Computed values

## Ti-Nb-Fe compound TiNbFe (Imma)
LAK results
density of states within about 0.2 eV of the Fermi energy: 0.834 states/eV per atom

## Ta-Ti-W compound TaTiW (Imma), using the ZrTiW cell parameters
HISS results
density of states within about 0.2 eV of the Fermi energy: 0.718 states/eV per atom

## Li-La-Sc-Cd compound LiLaScCd (F-43m)
vdW-DF2 results
density of states within about 0.2 eV of the Fermi energy: 1.490 states/eV per atom
Fermi-surface average of v_F: 2.110 10⁵ m/s

## Sc3Ru2Ni (P4/mmm)
DFT (PBEsol) results
density of states within about 0.2 eV of the Fermi energy: 0.391 states/eV per atom
shear modulus (VRH average): 62.05 GPa
polycrystalline Young's modulus (Hill): 162.5 GPa
C11: 255.3 GPa
C12: 88.99 GPa
C13: 86.58 GPa